Simulation summary

LAK on r2SCAN geometries run on amorphous In-Ga oxide (In:Ga = 1:5), O atom (bonded to 1 In and 2 Ga; 3.00 Å from the defect) at an O vacancy (charge 0; the missing O was bonded to 1 In and 2 Ga; nearest metals Ga at 1.3 Å, Ga at 1.8 Å, In at 2.4 Å, Ga at 3.3 Å and Ga at 3.6 Å) (remark: such values missed their lab check; a learned potential made the glass) finished: ¹⁷O QCC (C_Q) = 4.88 MHz
ωB97M-V//r2SCAN+rVV10 run on LaF3(0001) surface, ligand transfer F* + AlH(CH3)2 → H* + AlF(CH3)2, which hands H to a top La atom (originally bonded to 9 F), 1.33 nm² surface cell (remark: not checked against measurements; other bonds change too) finished: ΔE (separated reactants → separated products) = 0.51 eV, energy of the adsorbed product state with respect to the separated reactants = -1.25 eV, E_des(product) = 1.76 eV
hybrid DFT (HSE06) run on ordered Hf0.5Zr0.5O2 (Pc, #7), F-Sc pair (F(O)–Sc(Hf)), polar orthorhombic phase, Hf and Zr in alternate (001) planes, charge +1, spin 1/2, on the O site with 2 Hf and 1 Zr at a mean 2.11 Å, about C1 symmetry, nucleus: Zr with 7 O at 2.09 to 2.24 Å, 2.16 Å from the atom with the most spin (remark: a lower, rearranged state exists; the isotropic part lacks core polarization) finished: axial hyperfine parameter b of ⁹¹Zr (defined by A∥ = a + 2b) = 0.54 MHz
transition-state theory on RPBE//r2SCAN+rVV10 run on hydroxylated (0001) surface of hexagonal La2O3 with 10.0 OH groups per nm², reaction O-TaCl4* + H2O → O-TaCl3(OH)* + HCl (co-reactant's ligand exchange; following O-H* + TaCl5 → O-TaCl4* + HCl; the grafted Ta is bonded to two O of the surface; one surface proton has also moved), 1.20 nm² surface cell (remark: r2SCAN+rVV10 missed its lab check on barriers; a lower path may exist; the saddle may be that of another motion; this method's largest rise lies between other states) finished: lg(k/s⁻¹), adsorbed state → TS, at 100 °C = 8.4, lg(k/s⁻¹), adsorbed state → TS, at 200 °C = 9.6, lg(k/s⁻¹), adsorbed state → TS, at 300 °C = 10.3, lg(k/s⁻¹), adsorbed state → TS, at 400 °C = 10.9